DFT results

When La8CN3 (C2/m) is calculated with r2SCAN+rVV10, the elastic tensor component C46 is 2.6 GPa.